Simulation summary

With HISS, we obtain for TaPt2S3Se3 [Cm, monoclinic] a DOS near EF (about ±0.2 eV) of 0.336 states/eV per atom.

With r2SCAN meta-GGA, we obtain for a neutral O vacancy (next to 2 Hf and 2 Zn) in Zn4HfSnO8 [P2/m] (28-atom cell) a mean outward displacement of first-shell atoms from the defect site of -0.169 Å and a displacement d_max of the most displaced host atom of 1.034 Å.

With r2SCAN meta-GGA, we obtain for a (11-20)-oriented hcp elemental tin surface (10.1 Å film) (remark: doubtful: it includes the strain energy of another functional's geometry) a surface formation energy of 0.36 J m-2. Experimentally, Sn (I41/amd) has a mean surface energy of 0.685 J/m² (solid-vapour, at the melting point).

With vdW-DF2, we obtain for the (110) surface of V2WRh intermetallic [P4/mmm, tetragonal] (6.4 Å film) (remark: doubtful: it includes the strain energy of another functional's geometry) a surface formation energy of 2.08 J m-2.

Calculations on the (10-10) surface of Y3NiAl3Ge2 [P-62m] (11.9 Å film) with HSE12s yield a WF of 3.04 eV.

With MACE-MPA-0 (machine-learned potential), we obtain for lithium rhenium bromide (Li2ReBr6) [P-31m, trigonal] (remark: not the ground state; doubtful: it includes the strain energy of another functional's geometry) a formation energy of -1.02 eV/atom.

Calculations on a (110)-oriented cubic double perovskite barium holmium tantalate surface (5.9 Å film) with DFT (PBEsol) yield a magnetic moment of 0.40 Bohr magnetons per atom.

With r2SCAN meta-GGA, we obtain for the (100) surface of Pt2NiZn intermetallic [I4/mmm, tetragonal] (3.9 Å film) a magnetic moment of 0.33 Bohr magnetons per atom.